DFT results

With WC, we obtain for hexagonal Au2Nb (P6/mmm, #191) (biaxially strained by +1% in the (0001) plane) (remark: doubtful) an average Fermi velocity of 5.535 10⁵ m/s.
With N12, we obtain for SnSi3Te8 (C2) a volume of 35.3 A^3/atom.
With PBEsol+SOC, we obtain for orthorhombic Co2PuSi2 (Fmmm, #69) (+1.5% strain applied along the [100] axis) a magnetic moment per atom of 0.00 Bohr magnetons per atom.
Calculations on GeTiSe3 (R-3) (at 4.5 GPa) with r²SCAN+D3(BJ) yield a volume of 20.7 A^3/atom.
With r²SCAN, we obtain for tetragonal Cl2Ni2O (I41/amd, #141) a ΔEf of -0.84 eV/atom.
Calculations on rhombohedral S2Se2SnW (R3m, #160) with r²SCAN+D3(BJ) yield a cell parameter a of 3.447 Å, a c lattice constant of 37.76 Å, a density ρ of 6.729 g cm⁻³, an average nearest-neighbor distance of 2.545 Å, a smallest first-neighbour distance of tin of 2.553 Å and a maximum distance from Sn to its first-shell neighbors of 2.660 Å.
With r²SCAN, we obtain for tetragonal PdSn2Y (P4/nmm, #129) a volume of 23.1 A^3/atom.
Calculations on monoclinic AlB2N3 (C2/m, #12) (under 1 GPa pressure) with vdW-DF (remark: doubtful) yield a harmonic mean of the directional hole effective masses of 1.082 m_e.
With r²SCAN+D3(BJ), we obtain for AsCl3 (R-3) a minimum optical phonon frequency ω_min at the Γ point (imaginary modes negative) of 38.65 cm-1.
Calculations on Cu2GaAlSe4 (Aem2) with r²SCAN yield a maximum distance from Ga to its first-shell neighbors of 2.498 Å.
Calculations on tetragonal Al3CoCu8Ti4 (P4/mmm, #123) (under 12 GPa pressure) with PBEsol yield a volume of 12.2 A^3/atom.
Calculations on monoclinic MoS2Se2Sn (Pm, #6) (under 2 GPa pressure) with rVV10 yield a volume of 22.4 A^3/atom.